Simulation summary

wurtzite ZnO [P63mc], interstitial Au
functional: r2SCAN with HSE06 band edges + a hydrogenic model with r2SCAN's band mass
remark: a lower state may be missing; spin-orbit coupling matters here, and is left out; less sure for a partly filled d or f shell; the host's gap may be too narrow
transition level above valence band (+1/0): 2.51 eV
transition level below conduction band (+1/0): 0.03 eV

MgO [Fm-3m], B on Mg's site
functional: r2SCAN with HSE06 band edges
remark: the host's gap may be too narrow; this method missed its lab check
transition level above valence band (+1/0): 5.52 eV
transition level below conduction band (+1/0): 1.02 eV
transition level above valence band (0/-1): 6.27 eV
transition level below conduction band (0/-1): 0.26 eV

Rh(211) with adsorbed Al(CH3)3
functional: rev-vdW-DF2
remark: some starts fell apart, so it may be short-lived
shortest bond from adsorbate Al to surface Rh: 2.41 Å
shortest bond from adsorbate C to surface Rh: 2.20 Å
shortest bond from adsorbate H to surface Rh: 1.97 Å
longest Al-C bond length within the adsorbate: 2.27 Å

gas-phase reaction GeCl3(NHEt) → GeHCl3 + HN=CHMe
functional: r2SCAN-D4//PBE0-D3(BJ)
remark: not checked against measurements
reaction enthalpy at 298 K: 113.1 kJ/mol

In-Ga-Zn oxide (amorphous, 1:3:2 metal atomic ratio), O atom (bonded to 3 Ga at 1.81 to 1.88 Å), defect-free, quenched sample 3
functional: HSE06 on r2SCAN geometries
remark: such values missed their lab check; a learned potential made the glass
quadrupole coupling C_Q of ¹⁷O: 4.41 MHz

wurtzite GaN with 8.33% B on the cation sublattice, (0001) film at +2% biaxial strain, one quasi-random Ga44B4N48 cell, lowest unconstrained path found for polarization reversal in 48 formula units
functional: HSE06 on r2SCAN+rVV10 geometries
remark: not checked against measurements
switching barrier: 98.5 meV per formula unit

freestanding ZrO2 membrane with (112) faces and 6 cation layers, derived from the tetragonal P42/nmc polymorph, indexed on a 3.6 × 3.6 × 5.2 Å cell, bare, held to its symmetry
functional: r2SCAN+rVV10
remark: this method missed its lab check; keeps its phase only while its symmetry is held
change from the bulk in the spacing between cation layers 1 and 2 (counted from the surface, mean of both faces): -24.0 %
change from the bulk in the spacing between cation layers 2 and 3 (counted from the surface, mean of both faces): 15.2 %
change from the bulk in the spacing between cation layers 3 and 4 (counted from the surface, mean of both faces): -12.1 %

gas-phase reaction Hdmpd → CH3C(CH3)CHCCH2 + CH3, Hdmpd: 2,4-dimethyl-1,3-pentadiene, dmpd: 2,4-dimethylpentadienyl
functional: ωB97M(2)//PBE0-D3(BJ)
reaction enthalpy at 298 K: 373.2 kJ/mol

coherently strained Pd on Mo(100)
functional: rev-vdW-DF2
remark: the same calculation in r2SCAN+rVV10 missed its lab check on wetting
energy per atom to add monolayer 1 from the unstrained bulk metal (negative if it wets): -0.83 eV
energy per atom to add monolayer 2 from the unstrained bulk metal: -0.13 eV
energy per atom to add monolayer 3 from the unstrained bulk metal: 0.19 eV
change in surface energy from the first monolayer, against the bulk metal: -1.33 J/m²
binding energy per atom of the first monolayer against free atoms (positive if bound): 4.85 eV
energy per atom to bury the first monolayer under the substrate's top layer: 1.83 eV

SiH(NMe2)3 adsorbed on bare α-quartz SiO2(0001), closed by siloxane bridges, coverage 0.70 per nm², intact
functional: RPBE-D3//r2SCAN+rVV10
remark: not checked against measurements
adsorption energy (negative if bound): -0.56 eV

amorphous organosilicate dielectric (SiCOH) averaging 0.33 methyl groups per silicon atom (simulated as Si30C10O55H30), reaction Si-CH3 + H2 → Si-H + CH4 of one molecule with one Si-CH3 bond, at the bond with the lowest transition state found
functional: r2SCAN on r2SCAN+rVV10 geometries
remark: barely checked against measurements; the glass is a bond-switching model; probably about 0.2 eV too low, to judge by coupled cluster on molecules
activation barrier (from the molecule's lowest state beside the bond): 2.52 eV

hydroxylated (-111) surface of monoclinic HfO2 with 2.3 terminal OH/nm² and 2.3 bridging OH/nm², band of the bend of OH bonded to Hf (3 modes per cell), 1.3 nm² cell
functional: r2SCAN+rVV10
remark: not checked against measurements
infrared intensity (per cell, field normal to the surface): 87 km/mol

GaN [P6_3mc, No. 186], yttrium replacing gallium at the prismatic stacking fault on the (11-20) plane, with a shift of 1/2[1-101], charge 0
functional: DFT (r2SCAN)
remark: not checked against measurements
segregation energy (on the site nearest the fault plane, negative if bound): -0.351 eV

amorphous InGaZnO4 (a-InGaZnO4), O atom (bonded to 1 Ga and 3 Zn; 2.88 Å from the defect) at an O vacancy holding one H (charge +1; as H on metal; the missing O was bonded to 1 In, 1 Ga and 2 Zn; nearest metals Ga at 2.0 Å, Zn at 2.2 Å, Zn at 2.4 Å, In at 3.0 Å and Ga at 3.1 Å)
functional: DFT (r2SCAN)
remark: such values missed their lab check; a learned potential made the glass
quadrupole coupling C_Q of ¹⁷O: 1.48 MHz
field-gradient asymmetry η: 0.68

zinc-blende SiGe [F-43m], vacancy of Si next to interstitial H, an ordered alloy, charge -1, spin 1, about C3v symmetry, nucleus: Si with 4 Ge at 2.40 to 2.43 Å, 2.43 Å from the atom with the most spin, mean of 6 alike
functional: DD-PBE0 on HSE06 geometries
remark: the isotropic part lacks core polarization
isotropic ²⁹Si hyperfine coupling a: -13.0 MHz
axial ²⁹Si hyperfine coupling b (A∥ = a + 2b): -2.94 MHz

an isolated pair of neutral K and Nb atoms, lowest electronic state found, relative to the separate atoms
functional: scalar-relativistic PBE0
remark: not checked against measurements
interaction energy (0.6 Å apart): 817.4 eV
interaction energy (0.7 Å apart): 503.0 eV
interaction energy (0.8 Å apart): 316.5 eV
interaction energy (0.9 Å apart): 198.5 eV
interaction energy (1 Å apart): 128.4 eV
interaction energy (1.1 Å apart): 85.43 eV

atomic Cl adsorbed on bare TiN(111), ending in Ti, coverage 1.08 per nm²
functional: rev-vdW-DF2
shortest bond from adsorbate Cl to surface Ti: 2.50 Å

Re(0001) with 1.0 F/nm² on the terrace, etch step *ReF5 + *F → ReF6(g) (the Re is an adatom, and takes F from the terrace), 1.05 nm² cell
functional: rev-vdW-DF2//r2SCAN+rVV10
remark: not checked against measurements; the open-shell product is less sure
reaction energy (to the separated products): 3.04 eV
desorption energy of the gaseous product: 2.07 eV

bare Si(100), with buckled dimers (p(2×2)), C atom (bonded to H and 2 O, and to Si of the surface) of intact adsorbed HCOOH, coverage 0.85 per nm²
functional: r2SCAN on r2SCAN+rVV10 geometries
remark: at best metastable, as a reacted form is lower
Bader charge of C (ground state): 0.46 e
Bader charge of C (with the core hole, counting its charge): -0.24 e
adsorbate's gain of Bader electrons with the core hole (which overstates the charge transfer): 0.42

amorphous Al2O3 with 7.2 OH per nm², reaction O-H* + HfCp2Me2 → O-Hf(C5H5)2Me* + CH4 (HfCp2Me2 = bis(cyclopentadienyl)dimethylhafnium), 1.11 nm² cell, gas at 10 Pa
functional: transition-state theory on r2SCAN+rVV10
remark: this method missed its lab check on sticking probabilities; includes a surface proton's move; one patch of a glass that a learned potential made; the slab has a lower form
Arrhenius activation energy of the reaction from the adsorbed state (250 °C): 0.17 eV
log10 of the prefactor of the reaction from the adsorbed state in s⁻¹ (250 °C): 13.0
log10 of the rate constant of the reaction from the adsorbed state in s⁻¹ (250 °C): 11.4

Cu(CH3CH(CH2)NC(CH3)NCH(CH3)CH3) adsorbed on Al-terminated θ-CuAl2(001)
functional: rev-vdW-DF2
net Bader charge on the adsorbate: -1.93 e
work function change on adsorption (one adsorbate per 1.83 nm²): -0.57 eV
highest harmonic wavenumber of the adsorbate: 3090 cm-1

electron-impact ion-pair formation from gas-phase InFI giving InI⁺ and F⁻
functional: CCSD(T)//ωB97X-D3(BJ)
remark: not checked against measurements
thermochemical threshold energy at 0 K: 8.29 eV

Zn–Re pair (neutral atoms, isolated), lowest electronic state found, relative to the separate atoms
functional: scalar-relativistic MP2
remark: not checked against measurements; lacks spin-orbit coupling, which matters here
interaction energy (1 Å apart): 165.6 eV
interaction energy (1.1 Å apart): 104.3 eV
interaction energy (1.2 Å apart): 66.86 eV
interaction energy (1.3 Å apart): 43.63 eV
interaction energy (1.6 Å apart): 13.24 eV
interaction energy (1.8 Å apart): 6.073 eV

dissociation of adsorbed Mo(CH3C(O)CC(CH3)O)(acac) into Mo(acac)* and CH3C(O)CC(CH3)O* on Mo(110), acac: acetylacetonate
functional: r2SCAN+rVV10//rev-vdW-DF2
remark: the same calculation in rev-vdW-DF2 missed its lab check; the barrier may be too low, as DFT didn't follow the whole path; the barrier may be far too high, as the path may not begin at the reactant's lowest pose; DFT didn't follow the whole path
activation barrier from the adsorbed reactant: 1.79 eV

alpha-GeTe [R3m], Sc on Ge's site
functional: r2SCAN+rVV10 with HSE06 band edges + a hydrogenic model with r2SCAN's band mass
remark: spin-orbit coupling matters here, and is left out; less sure for a partly filled d or f shell; this method missed its lab check
transition level above valence band (+1/0): 0.72 eV
transition level below conduction band (+1/0): 0.00 eV

splitting of chemisorbed WO2F into adsorbed WOF and an oxygen adatom on Si-terminated WSi2(112) with the tetragonal structure
functional: rev-vdW-DF2
remark: this method missed its lab check; the saddle has no imaginary mode on a rigid slab; the surface itself rearranges; the barrier may be too low, as DFT didn't follow the whole path
activation barrier from the adsorbed reactant: 1.11 eV

α-SnO [P4/nmm], Rh on Sn's site
functional: DD-RSH-CAM
remark: this method missed its lab check
highest stable charge: 0.00 e
lowest stable charge: -1 e

Ti–Xe pair (neutral atoms, isolated), lowest electronic state found, head-on collision, by centre-of-mass energy
functional: scalar-relativistic CCSD(T)
remark: not checked against measurements; less sure, as one determinant describes the pair poorly
distance of closest approach (at 3 eV): 2.183 Å
distance of closest approach (at 10 eV): 1.822 Å

substitutional P on the S sublattice next to an adjacent V_S in the same S sublayer of unsupported monolayer 2H-WS2
functional: rev-vdW-DF2
most stable charge with Fermi level in mid gap: -1 e

Si-O bond breaking by NH2O⁻(aq) in SiO2 modeled as a Si(OSiH3)F2-OSiH3 cluster, 3 further explicit waters, etchant at 1 mol/L, associative path
functional: ωB97M-V/SMD//B3LYP-D4
remark: this method missed its lab check; the change with temperature is unreliable
Gibbs energy barrier at 80 °C (largest rise from the reactants or any minimum reached first): 71.5 kJ/mol
log10 of the Eyring rate per bond in s⁻¹ (80 °C, 1 mol/L of etchant): 2.3

F-for-O substitution in amorphous In-Ga oxide with 3 In to every 1 Ga, at an O site originally bonded to Ga at 1.93 Å, Ga at 1.93 Å, In at 2.13 Å, Fermi level at the conduction band minimum, against ½F2 and ½O2
functional: DD-PBE0
remark: a learned potential made the glass; not checked against measurements; one site in one model
formation energy (charge +1): -1.09 eV
formation energy (charge -1): 2.15 eV

dissociative electron attachment to gas-phase Si(SiH3)F3 producing SiF3⁻ and SiH3
functional: r2SCAN-D4//ωB97X-D3(BJ)
remark: not checked against measurements
thermochemical threshold energy at 0 K: 1.12 eV